DFT results

Q: What does DFT-PBEsol give for the band of the Si-O stretch of OH bonded to Si (mixed with the bend of OH bonded to Si; motion of the slab's own bonds; 10 modes per cell) at the reacting site before the step O-H* + RuCpEt(CO)2 → O-Ru(C5H5)(CO)2* + C2H6 on α-cristobalite SiO2(101) surface with 4.9 single silanol groups per nm² (supercell cross-section 1.6 nm²) (remark: such values missed their lab check in r2SCAN+rVV10)?
A: The ω_harm (intensity-weighted mean) is 913 1/cm.

Task: estimate the DFT-r2SCAN result for an In atom (bonded to 5 O; 3.52 Å from the defect) at an O vacancy (charge +2; the missing O was bonded to 2 In and 1 Ga; nearest metals Ga at 2.1 Å, In at 2.2 Å, In at 2.3 Å, In at 3.1 Å and Zn at 3.4 Å) in amorphous In-Ga-Zn oxide (In:Ga:Zn = 3:1:1) (remark: such values missed their lab check, which had only other elements; a learned potential made the glass).
Answer: indium-115 quadrupolar coupling C_Q -241 MHz and EFG asymmetry parameter η 0.12